Calculations on Zn7HgSe7Te in P3m1 (on the lattice of Cd7HgSe7Te) with r2SCAN yield a ⟨dNN⟩ of 2.634 Å and a mean Zn-site bond distance (CN = 4) of 2.670 Å.
With r2SCAN, we obtain for BaCaSr2Zn2Bi4 in Cm (+3% biaxial strain in the (001) plane, other dimensions held) a ⟨dNN⟩ of 3.093 Å, a distance from calcium to the closest atom in its first coordination shell of 3.191 Å and a d_max from Ca to its first coordination shell of 3.467 Å.
With rVV10, we obtain for VPtSe2Te2 in Cm (spins up-up-down) a ⟨dNN⟩ of 2.555 Å.
With r2SCAN, we obtain for Ti3MoAl2 in P-3m1 (+1.5% uniaxial strain along [0001], other dimensions held) a ⟨dNN⟩ of 2.719 Å, a distance from titanium to the closest atom in its first coordination shell of 2.688 Å and a d_max from Ti to its first coordination shell of 3.241 Å.
With PBEsol, we obtain for OsRhPtNi in Pmmm (on the lattice of FeRhPtNi) a ⟨dNN⟩ of 2.597 Å and a mean Os-site bond distance (CN = 12) of 2.632 Å.
Calculations on Pb3CdSe2Te2 in R-3m (on the lattice of Pb3ZnSe2Te2) with r2SCAN yield a ⟨dNN⟩ of 3.042 Å and a mean Cd-site bond distance (CN = 6) of 2.895 Å.
Calculations on Pb2CGe in R3m (+1.5% uniaxial strain along [0001], other dimensions held) with r2SCAN yield a ⟨dNN⟩ of 2.438 Å, a distance from carbon to the closest atom in its first coordination shell of 2.307 Å and a d_max from C to its first coordination shell of 2.458 Å.
Calculations on MnFe4Pt3Pd4 in Pmmm (+4.5% shear strain between [100] and [010]) with PBEsol (remark: not the ground state) yield a ⟨dNN⟩ of 2.619 Å, a distance from palladium to the closest atom in its first coordination shell of 2.612 Å and a d_max from Pd to its first coordination shell of 2.768 Å.